| Formula | Space group | System | Method | Ionization potential [eV] |
|---|---|---|---|---|
| (100)-oriented Tl2Hf2O5 surface | P-1, triclinic | - | r2SCAN meta-GGA | 5.04 |
| (110)-oriented cadmium tin phosphide chalcopyrite surface | - | - | r2SCAN meta-GGA | 5.48 |
| (130)-oriented BaYCuTe3 surface | Cmcm, orthorhombic | - | r2SCAN meta-GGA | 4.23 |
| (110)-oriented magnesium telluride surface | F-43m, cubic | - | r2SCAN meta-GGA | 6.11 |
| (001)-oriented CsLaTi2O6 surface | P4/mmm, tetragonal | - | r2SCAN meta-GGA | 4.38 |
| (131)-oriented NaZr2N3 surface | C2/m, monoclinic | - | r2SCAN meta-GGA | 3.92 |
| (001)-oriented TlCrGeSeS3 surface | P-1, triclinic | - | r2SCAN meta-GGA | 5.12 |
| (001)-oriented Y2Bi4O8Te surface | P4_2/mcm, tetragonal | - | r2SCAN+rVV10 | 5.32 |
| Sr3BeO4 | R-3c | (0001) surface | r2SCAN meta-GGA | 3.64 |
| SrBeF4 | I41/amd | (100) surface | r2SCAN meta-GGA | 8.94 |
| (010)-oriented Sc2In(AsO4)3 surface | Imma, orthorhombic | - | r2SCAN meta-GGA | 8.07 |
| (20-1)-oriented GaAl2Te3 surface | C2/m, monoclinic | - | r2SCAN+rVV10 | 5.20 |
| (010)-oriented AlPoAt surface | Pnma, orthorhombic | - | r2SCAN+rVV10 | 5.49 |
| (211)-oriented Na3Ba2Th3F18 surface | Im-3m, cubic | - | r2SCAN+rVV10 | 3.13 |
| (100)-oriented Ba2TaGaAs4 surface | I-4, tetragonal | - | r2SCAN meta-GGA | 4.87 |
| (100)-oriented Bi2MgS4 surface | Pnma, orthorhombic | - | r2SCAN meta-GGA | 5.49 |
| (0001)-oriented alpha-bismuth selenide surface | - | - | r2SCAN+rVV10 | 5.89 |
| (010)-oriented CdBe3Se4 surface | Pna2_1, orthorhombic | - | r2SCAN+rVV10 | 6.28 |
| (100)-oriented Ba3HfO5 surface | I4/mcm, tetragonal | - | r2SCAN meta-GGA | 2.72 |
| (010)-oriented Na3LiMo6Se8 surface | P-1, triclinic | - | r2SCAN meta-GGA | 3.46 |
| MgTiS2 | P63/mmc | (10-14) surface | r2SCAN meta-GGA | 3.36 |
| MoSi2P4 | R3m | (0001) surface | r2SCAN meta-GGA | 5.42 |
| (100)-oriented Ba3GeO surface | Pnma, orthorhombic | - | r2SCAN+rVV10 | 1.80 |
| (100)-oriented Ba3SnS5 surface | P4/ncc, tetragonal | - | r2SCAN meta-GGA | 4.62 |
| (001)-oriented PtSbAs surface | Pbca, orthorhombic | - | r2SCAN+rVV10 | 5.18 |
| (100)-oriented MgZn2Se3 surface | Cmc2_1, orthorhombic | - | r2SCAN meta-GGA | 6.40 |
| (100)-oriented TeSe5 surface | C2, monoclinic | - | r2SCAN+rVV10 | 5.31 |
| (0001)-oriented Mn13Ge2I24 surface | P-3, trigonal | - | r2SCAN+U+rVV10 | 5.48 |
| wulfenite (lead molybdate) | I4_1/a, tetragonal | (101) surface plane | r2SCAN meta-GGA | 6.19 |
| SnP2N4 | Pna21 | (110) surface | r2SCAN+rVV10 | 5.24 |
| Bi3SbTe6 | R-3m | (0001) surface | r2SCAN+rVV10 | 5.51 |
| (001)-oriented Pb4La2SnTe9 surface | C2/m, monoclinic | - | r2SCAN+rVV10 | 5.47 |